Calculated properties

Compound & System & Theory & Remark & Result \\
\hline
nitrogen dangling bond with three Ga neighbours plus an added F atom, near the interface of SiO2 grown on the polar faces of GaN & 1.1 Å into the GaN from interface 2, the N face, (000-1), of GaN against SiO2 & TASK & one site in one model; one charge is only metastable; a lower structure may be missing; the carrier is trapped on other atoms nearby; the same calculation in HSE06 missed its lab check & thermodynamic charge transition level ε(+2/+1) referenced to the GaN valence band maximum -1.35 eV \\
nitrogen vacancy with an added fluorine atom near the interface of Al2SiO5 deposited on GaN(0001) & 1.5 Å into the GaN from interface 1, the Ga face, (0001), of GaN against Al2SiO5 & r2SCAN & one site in one model; a metastable level in HSE06; the same calculation in HSE06 missed its lab check & thermodynamic charge transition level ε(+2/+1) referenced to the GaN valence band maximum 2.05 eV \\
N vacancy plus F close to the interface between Si3N4 and a polar face of GaN & 3.4 Å into the amorphous Si3N4 from interface 1, the Ga face, (0001), of GaN against Si3N4 & r2SCAN & one site in one model; the same calculation in HSE06 missed its lab check & thermodynamic charge transition level ε(+2/0) referenced to the GaN valence band maximum 1.48 eV \\
C on Ga's site with added H near the interface of Al2O3 on GaN(0001) & 3.3 Å into the GaN from interface 1, the Ga face, (0001), of GaN against Al2O3 & TASK & one site in one model; the passivant doesn't stay bonded at the defect; the same calculation in HSE06 missed its lab check & thermodynamic charge transition level ε(+2/0) referenced to the GaN valence band maximum 1.86 eV \\